Calculated properties

Q: What does AM05 give for Cu1 F6 Sn1 in P-1 (remark: doubtful; without LO-TO splitting)?
A: The highest phonon wavenumber at q = 0 (without LO–TO splitting) is 542 cm^-1.

Task: estimate the HISS result for V2Pt in Fmmm (on the lattice of V2Ni) (remark: without LO-TO splitting).
Answer: highest phonon wavenumber at q = 0 (without LO–TO splitting) 401 cm^-1

Task: estimate the r²SCAN result for Na2 Se3 Ti1 in Imm2 (using the Ag2TiSe3 cell parameters) (remark: without LO-TO splitting).
Answer: highest phonon wavenumber at q = 0 (without LO–TO splitting) 397 cm^-1

Task: estimate the PET-OMat-S (machine-learned potential) result for Pt4 Ti3 in I4/mmm (using the Ti3Cu4 cell parameters) (remark: without LO-TO splitting).
Answer: highest phonon wavenumber at q = 0 (without LO–TO splitting) 313 cm^-1